DFT results

Crystal	Space group	Case	Method	Remark	Result	experiment
tetragonal Rh<sub>4</sub>CuZnGa<sub>2</sub>	#123	-	vdW-DF-cx	-	near-Fermi-level density of states (DOS, window half-width ≈ 0.2 eV) 0.608 states/eV per atom	-
rhombohedral MgAl<sub>2</sub>SiO<sub>6</sub>	#146	-	DFT (PBEsol)	-	m<sub>e</sub>* 0.38 m_0	-
Bi7SbSe12	Pm	-	PET-OMAD-S+D3(BJ) (machine-learned potential)	-	frequency of the lowest Γ-point optical mode (negative values denote imaginary frequencies) 27.46 cm^-1	-
Ba2CuO3	Immm	-2.4% biaxial strain in the (001) plane, other dimensions held	DFT-LDA	-	calculated band-gap energy 0.00 eV	-
hexagonal NiCuIn<sub>2</sub>	#187	-	DFT (PBEsol)	doubtful	avg. Fermi velocity v<sub>F</sub> 5.376 10⁵ m/s	-
rhombohedral RaPtCl<sub>6</sub>	#166	-	r2SCAN+rVV10	-	calculated band-gap energy 1.74 eV	-
SrAg4Ge3	P4/mmm	on the lattice of SrZn4Ge3	MACE-MPA-0 (machine-learned potential)	-	compression modulus 94 GPa	-
hexagonal ZnSe	#186	-2.4% [11-20] uniaxial strain	GW (G₀W₀@PBE)	-	calculated direct gap E<sub>g</sub>,dir 2.396 eV	unstrained ZnSe (zincblende, F-43m): band gap = 2.67 eV
tetragonal NbSi<sub>5</sub>C<sub>6</sub>	#115	-	DFT (PBEsol)	-	single-crystal elastic constant C33 362.3 GPa; single-crystal elastic constant C44 119.6 GPa; Poisson's ratio ν<sub>H</sub> in the Hill approximation 0.270; polycrystalline longitudinal elastic wave velocity v<sub>l</sub> 9.775 km/s; speed of sound (shear waves, polycrystal) 5.488 km/s; Debye characteristic temperature from elastic data 818.6 K	-
tetragonal ScPb<sub>2</sub>TaO<sub>6</sub>	#127	-	SevenNet-l3i5 (machine-learned potential)	-	maximum zone-centre phonon frequency ω<sub>max</sub> of the modelled cell 801.0 cm^-1; E − E(I4/m ordering) 13.12 meV atom⁻¹	-
monoclinic Sr<sub>2</sub>LuInTe<sub>4</sub>	#10	-	r2SCAN meta-GGA	-	photon energy at which the absorption coefficient reaches 10 μm⁻¹ 2.126 eV; R(589 nm) 30.47 %; real refractive index (589 nm) 3.399; absorption index k at 589 nm 0.451; real refractive index (193 nm) 1.095; absorption index k at 193 nm 2.105	-
tetragonal Rh<sub>2</sub>Pd<sub>2</sub>SbAs	#99	-1% [110] uniaxial strain	MACE-MPA-0 (machine-learned potential)	-	cell volume per atom 16.9 Å³ per atom	-
orthorhombic CaCd<sub>2</sub>SSe<sub>2</sub>	#44	-	DFT (PBEsol)	-	total (electronic + ionic) dielectric constant 9.0	-
Cs2PdF3Cl	Amm2	-	PET-MAD-S 1.6 (machine-learned potential)	-	G<sub>Hill</sub> 9.06 GPa; aggregate Young's modulus Y (VRH) 23.41 GPa; Poisson's ratio ν<sub>H</sub> in the Hill approximation 0.292; polycrystalline longitudinal elastic wave velocity v<sub>l</sub> 2.692 km/s; speed of sound (shear waves, polycrystal) 1.460 km/s; Debye characteristic temperature from elastic data 163.8 K	-
monoclinic Ni<sub>4</sub>Mo<sub>3</sub>WSe<sub>16</sub>	#5	-	DFT (PBEsol)	-	near-Fermi-level density of states (DOS, window half-width ≈ 0.4 eV) 0.633 states/eV per atom	-
Cs2NaSbO4	I-4	at 2 GPa	revM11	-	calculated direct gap E<sub>g</sub>,dir 9.939 eV	-
tetragonal Ta<sub>4</sub>BC	#127	-	r2SCAN meta-GGA	-	theoretical density 15.60 g/cm^3; ⟨d<sub>NN</sub>⟩ 2.372 Å; cell length a 5.665 Å; c 9.905 Å; average distance from the Ta site to its first coordination shell 2.752 Å	-
tetragonal Hf<sub>6</sub>ZrTiN<sub>2</sub>	#139	-	r2SCAN meta-GGA	-	near-Fermi-level density of states (DOS, window half-width ≈ 0.4 eV) 0.854 states/eV per atom	-
TiMoCN	R3m	at 6 GPa	DFT (PBEsol)	-	cell volume per atom 9.6 Å³ per atom	-
monoclinic CuSnGeO<sub>5</sub>	#15	constrained to the CdSnGeO<sub>5</sub> lattice	DFT (PBEsol)	-	largest atomic spin magnetic moment 0.591 Bohr magnetons	-
cubic InS	#225	pressure: 1.5 GPa	HSE06 hybrid DFT	-	calculated band-gap energy 0.00 eV	InS (β, orthorhombic, Pnnm) at ambient pressure: band gap = 2.07 eV (indirect)
monoclinic InGa<sub>5</sub>P<sub>2</sub>As<sub>4</sub>	#6	-	HSE06 hybrid DFT	-	shortest P–X distance (X in the first shell) 2.378 Å; maximum first-shell bond length around phosphorus 2.544 Å	-
Sr3Li2Zn2Sb4	P-3m1	-	DFT-LDA	doubtful: it includes the strain energy of another functional's geometry	formation energy per atom -0.75 eV per atom	-
rhombohedral HgBe<sub>4</sub>SSe<sub>4</sub>	#160	-	HSE06 hybrid DFT	-	calculated band-gap energy 1.57 eV	-
orthorhombic C<sub>4</sub>H<sub>6</sub>I<sub>2</sub>N<sub>2</sub>Zn	#63	pressure: 8 GPa	rVV10	doubtful: two programs disagree under rVV10	m<sub>e</sub>* 1.03 m_0	-
triclinic C<sub>18</sub>H<sub>10</sub>S<sub>4</sub>	#2	pressure: 6 GPa	DD-RSH-CAM	-	calculated band-gap energy 1.13 eV	-
hexagonal Pt<sub>7</sub>Ge<sub>3</sub>Si	#187	constrained to the Ni<sub>7</sub>Ge<sub>3</sub>Si lattice	r2SCAN meta-GGA	-	near-Fermi-level density of states (DOS, window half-width ≈ 0.4 eV) 0.274 states/eV per atom	-
trigonal InHBrI	#156	-	r2SCAN+D3(BJ)	-	formation energy per atom -0.30 eV per atom	-
trigonal MoFeGaC	#164	-	r2SCAN meta-GGA	-	speed of sound (shear waves, polycrystal) 3.101 km/s; Debye characteristic temperature from elastic data 453.1 K	-
monoclinic C<sub>3</sub>H<sub>9</sub>ClPb	#11	-	DFT-LDA	doubtful	directionally averaged hole effective mass (harmonic mean) 2.647 m_0	-
monoclinic In<sub>2</sub>Sc<sub>3</sub>GaN<sub>6</sub>	#6	-	DFT-LDA	-	directionally averaged hole effective mass (harmonic mean) 0.490 m_0	-
tetragonal Fe<sub>2</sub>Pt<sub>5</sub>Zn	#139	alternating spin-up and spin-down (110) planes	HSE06 hybrid DFT	-	near-Fermi-level density of states (DOS, window half-width ≈ 0.4 eV) 0.430 states/eV per atom; largest atomic spin magnetic moment 3.713 Bohr magnetons	-